We ran r2SCAN meta-GGA on vacancy-trapped bromine in tungsten [Im3̄m, no. 229] (vacancies in equilibrium, under 1 bar each of HBr and H2, if no compound forms) (remark: not checked against measurements) and found that its log10 of the bromine solubility (atoms per host atom) at 100 °C is -78.8, its log10 of the bromine solubility (atoms per host atom) at 400 °C is -45.5 and its log10 of the bromine solubility (atoms per host atom) at 800 °C is -30.0.
We ran PBEsol on rescaled r²SCAN geometries on vacancy-trapped bromine in ruthenium [P6₃/mmc, no. 194] (vacancies in equilibrium, under 1 bar each of HBr and H2, if no compound forms) (remark: not checked against measurements) and found that its log10 of the bromine solubility (atoms per host atom) at 100 °C is -60.3, its log10 of the bromine solubility (atoms per host atom) at 400 °C is -35.2 and its log10 of the bromine solubility (atoms per host atom) at 800 °C is -23.5.